Computed values

[PBE+D3(BJ)] 1T-TiS2: calculated E_gap = 0.00 eV [expt.: band gap 0.3 eV (CdI2 type, single crystal)]
[PBE+D3(BJ)] InS, free-standing 2D crystal: unit cell dimension a = 3.867 Å, mean NN distance = 2.533 Å, thickness excluding van der Waals radii = 5.190 Å
[PBE+D3(BJ)] Bi2Se2Te, free-standing 2D crystal, parallel bilayer, Se-on-Se stacking: ionization energy = 5.63 eV
[PBE+D3(BJ)] NbSSe, sheet, two layers, turned 180°, Se over S: unit cell dimension a = 3.365 Å, mean NN distance = 2.508 Å, thickness excluding van der Waals radii = 9.817 Å, center-to-center interlayer distance = 6.571 Å
[PBEsol] Ti2GaC MAX phase [P63/mmc]: near-Fermi-level density of states (DOS, window half-width ≈ 0.4 eV) = 0.378 states/eV per atom
[HSE06@PBE] Cd4S2TeSe [No. 121]: calculated E_gap = 1.46 eV
[MS2] Ti2CoCu [P4/nmm]: near-Fermi-level density of states (DOS, window half-width ≈ 0.4 eV) = 0.714 states/eV per atom, near-EF spin polarization = -9.84 %, maximum spin magnetic moment on a single atom = 1.528 μB
[PBE] Pd [Fm-3m]: ħω_p (directional average) = 7.032 eV, orientation-averaged ρλ product = 4.342 10⁻¹⁶ Ω m² [expt.: plasma energy 6.5 eV (crystalline, Drude range up to 0.16 eV, damping 0.16 eV, optical)]
[LDA (VWN)] PbBrCl [Cmmm], 1 + 1 superlattice: hole effective mass (harmonic mean over directions) = 1.121 mₑ
[r²SCAN+D3(BJ)] BiSbS3, free-standing 2D crystal, two monolayers stacked with a 180° twist, sulfur above bismuth: calculated Eg (direct) = 0.864 eV
[PBEsol] Al2GaP3 [No. 156]: density ρ = 2.946 g cm⁻³, mean NN distance = 2.363 Å, unit cell dimension a = 3.862 Å, unit-cell parameter c = 9.455 Å, avg. distance from Al to its 4 NNs = 2.366 Å
[LDA] CdSiSeTe2, free-standing 2D crystal, 2L, parallel, top-layer Te over bottom-layer Si (remark: doubtful): near-Fermi-level density of states (DOS, window half-width ≈ 0.2 eV) = 0.385 states/eV per atom
[PBE] CoIrNi2Cu4 [No. 7], 2:2 superlattice: avg. distance from Co to its 12 NNs = 2.567 Å, avg. distance from Ir to its 12 NNs = 2.584 Å
[r²SCAN] Au3CuSn4 [No. 10]: avg. distance from Sn to its 6 NNs = 2.839 Å
[PBE+D3(BJ)] CuPt-ordered In0.5Ga0.5Sb: ΔHf = -0.07 eV per atom
[HSE06] WS2, free-standing 2D crystal, two monolayers stacked with a 180° twist, sulfur over hollow sites: ionization energy = 5.81 eV